Calculated properties

According to HSE06, the neutral V(Hf) defect (site 4 of 4) in ordered Hf1.25Zr0.25Ti0.5N [P1] (36-atom supercell, elemental reference states) (remark: doubtful: it includes the strain energy of another functional's geometry) has a formation energy E_f of 4.1 eV. At the PBEsol level, a neutral Hf-on-Te antisite (next to 1 Hf and 2 Zr) in a sheet of HfZrS2Te2 (36-atom cell, from the pure elements) shows a formation energy E_f of 3.6 eV.